Simulation summary

| compound | space group | case | functional | remark | result |
|---|---|---|---|---|---|
| MgScPtAu (110) | F-43m | t_film = 11.5 Å | MS0 | - | density of states within about 0.2 eV of the Fermi level 0.562 states/eV per atom |
| MgTiTa (110) | P4/nmm | t_film = 9.2 Å | HSEsol | doubtful: it includes the strain energy of another functional's geometry | surface energy 1.87 J/m2 |
| Cs2Ga3 | I4/mmm | - | PET-MAD-S 1.6 (machine-learned potential) | - | elastic constant C44 17.40 GPa; Poisson's ratio (Hill average) 0.186; longitudinal speed of sound in a polycrystal 3.099 km/s; transverse speed of sound in a polycrystal 1.924 km/s; elastic Debye temperature 199.8 K |
| SrZn2Al5 | Immm | Ga substituting for Al (7-fold site), 1 in 20 | HSE03 | - | density of states within about 0.4 eV of the Fermi level 0.232 states/eV per atom |
| TaNb2WS8 | Pmm2 | P-for-S substitution (P(S)) (next to 1 Nb and 2 Ta), 1 out of 16 | HSE06 | doubtful: it includes the strain energy of another functional's geometry | substitution energy 2.14 eV |
| CaLaGaSi | Amm2 | neutral Si self-interstitial (Si(i)), 28-atom cell, chemical potentials of the pure elements | HSE06 | doubtful: it includes the strain energy of another functional's geometry | defect formation energy 1.29 eV |
| CuAlSeTe | Cc | - | MACE-MPA-0+D3(BJ) (machine-learned potential) | - | shear modulus (Hill average) 24.21 GPa; Young's modulus (Hill average) 64.40 GPa; Poisson's ratio (Hill average) 0.330; longitudinal speed of sound in a polycrystal 4.316 km/s; transverse speed of sound in a polycrystal 2.175 km/s; elastic Debye temperature 251.4 K |
| Cs2BaZnCdS4 | Cm | - | PET-OMat-S (machine-learned potential) | - | energy of formation -1.19 eV/atom |
| Rh3Pt (110) | P4/mmm | t_film = 3.8 Å | PET-OMat-S (machine-learned potential) | - | surface energy 2.25 J/m2 |
| Zr4VC2N3 | Imm2 | - | PBEsol+DMFT | - | largest lasting moment of a d shell in the paramagnet 0.432 μB; largest instantaneous moment of a d shell 1.846 μB |
| LaScNiP2 (10-10) | P63mc | t_film = 3.5 Å | HSE06 | - | electron affinity 2.47 eV |
| Zr3Ti2Zn | P4/mmm | - | PET-MAD-S 1.6 (machine-learned potential) | - | volume 19.9 Å³/atom |
| AuNi5Se8 | F-43m | neutral Se-site vacancy (V(Se)) (next to 1 Au and 3 Ni), simulation box of 28 atoms | PBEsol | - | density of states within about 0.4 eV of the Fermi level 0.602 states/eV per atom |
| squaric acid (C2HO2) | - | Br-for-O substitution (Br(O)) (site 4 of 4), 1 out of 16 | r2SCAN+D3(BJ) | - | net spin moment of the cell 0.999 μB; largest spin moment on one atom 0.303 μB |
| CaO2 | - | (001) film, about 14 Å thick, with Ba for the outermost Ca | LDA | - | computed smallest direct gap 1.326 eV |
| InAl4P5 (100) | I-4 | t_film = 8.8 Å | HSE06 | - | ionization energy 6.05 eV |
| spinel GeCu2O4 | - | Nb-for-Cu substitution (Nb(Cu)), 1 out of 8 | r2SCAN | - | substitution energy -3.64 eV |
| La4Y4Bi3Sb | I4mm | - | r2SCAN+D3(BJ)+SOC | - | volume 31.8 Å³/atom |
| CuAl5 | P-3m1 | neutral Al-site vacancy (V(Al)) (site 2 of 3), simulation box of 24 atoms | PBEsol | - | density of states within about 0.4 eV of the Fermi level 0.365 states/eV per atom |
| SnGe4Si | Pm | neutral Si-on-Ge antisite defect (Si(Ge)) (site 2 of 8), simulation box of 24 atoms | HSE06 | - | density of states within about 0.4 eV of the Fermi level 0.019 states/eV per atom |
| Y5Te | P4/mmm | (110) surface, 10.7 Å film | LDA | - | work function 2.55 eV |
| Au4Sn2Bi3 | C2/m | - | r2SCAN | - | lattice constant a 13.21 Å; lattice constant b 4.235 Å; lattice constant c 8.863 Å; density 12.13 g/cm³; mean distance to the nearest neighbour 2.829 Å; β of the conventional cell 114.2 ° |
| Y3MoC3 | Cmcm | - | OFR2 | - | density of states within about 0.4 eV of the Fermi level 0.424 states/eV per atom |
| LiSr2AgO4 | P4/mmm | - | HSE06 | - | computed widest gap near the Fermi level 2.208 eV; computed gap between filled and empty levels 2.208 eV |